First-principles data

compound; symmetry; system; method; remark; result
rhombohedral ordered Ge0.4Si0.6; R-3m; +3% biaxial strain parallel to (11-20); PET-OMAD-S (machine-learned potential); -; "E(ε) − E(0) 18.96 meV atom⁻¹; mean in-plane stress σ∥ (positive = tensile) 4.618 GPa"
tetragonal LaYCu2Sb4; P4mm; ε_[100] = +2.4%, uniaxial; MACE-MPA-0 (machine-learned potential); -; "E(ε) − E(0) 3.524 meV atom⁻¹; stress along the uniaxial loading direction (positive for tension) 1.940 GPa"
TiSiO4; F-43m; +2.4% shear strain between [110] and [001]; rigid-ion Morse (force field); -; "E(ε) − E(0) 1.901 meV atom⁻¹; shearing stress (τ) 1.266 GPa"
trigonal Ga2AlSbAs2; P3m1; ε_[11-20] = -1%, uniaxial; PBEsol; -; "E(ε) − E(0) 0.614 meV atom⁻¹; stress along the uniaxial loading direction (positive for tension) -0.827 GPa"
2H-WTe2; P63/mmc; +0.75% uniaxial strain along [1-100]; rVV10; -; "E(ε) − E(0) 0.513 meV atom⁻¹; stress along the uniaxial loading direction (positive for tension) 0.829 GPa"
monoclinic HfSnS3Se; Cm; +2% biaxial strain parallel to (001); rev-vdW-DF2; -; "E(ε) − E(0) 5.048 meV atom⁻¹; mean in-plane stress σ∥ (positive = tensile) 1.627 GPa"
trigonal ordered Ga0.5Al0.5N; P3m1; ε_[1-100] = +3.6%, uniaxial; PBE; -; "E(ε) − E(0) 13.11 meV atom⁻¹; stress along the uniaxial loading direction (positive for tension) 10.57 GPa"
W4Se7Te; P3m1; -3.6% biaxial strain in the (0001) plane, other dimensions held; GFN1-xTB (tight binding); -; "E(ε) − E(0) 34.41 meV atom⁻¹; mean in-plane stress σ∥ (positive = tensile) -8.894 GPa"
trigonal In2GaAs2Sb; P-3m1; -1.6% biaxial strain parallel to (0001); PBE; doubtful; E(ε) − E(0) 2.480 meV atom⁻¹
Na2CO3; C2/m; +3% biaxial strain in the (001) plane; PBEsol; -; "E(ε) − E(0) 7.001 meV atom⁻¹; mean in-plane stress σ∥ (positive = tensile) 3.159 GPa"
rhombohedral V2Mo2O11; R-3m; ε_[0001] = -1.5%, uniaxial; PBE+D3(BJ); -; "E(ε) − E(0) 0.387 meV atom⁻¹; stress along the uniaxial loading direction (positive for tension) -0.621 GPa"
hexagonal ScAl3C3; P63/mmc; ε_[0001] = -0.5%, uniaxial; PBEsol; -; "E(ε) − E(0) 0.284 meV atom⁻¹; stress along the uniaxial loading direction (positive for tension) -1.504 GPa"